Computed values

crystal, space group, system, theory, result
DyBi2O4Br, P4/mmm, -, DFT (PBEsol), maximum local spin moment 4.904 Bohr magnetons
Fe3Co2Pd2, R3m, -, DFT (LDA), maximum local spin moment 2.473 Bohr magnetons
Zr4Cr3N7, C2/m, -3% [100] uniaxial strain, hybrid DFT (HSE06), maximum local spin moment 3.310 Bohr magnetons
Ti2Fe12P7, P-6, -, DFT (PBE), maximum local spin moment 1.100 Bohr magnetons
Bi2Ti2V2O11, P1, -, DFT (r2SCAN), maximum local spin moment 1.050 Bohr magnetons
RuFeCl6, -, sheet, DFT (PBEsol), maximum local spin moment 3.655 Bohr magnetons
Cr3AlN, Pm-3m, keeping the Cr3GaN lattice, DFT (LDA), maximum local spin moment 0.000 Bohr magnetons; ν_H 0.304; polycrystalline P-wave velocity 8.499 km/s; aggregate shear-wave velocity V_S 4.506 km/s; θ_D^el 684.2 K
Y2Mn3Sb3O14, C2/m, -, DFT (r2SCAN), maximum local spin moment 4.590 Bohr magnetons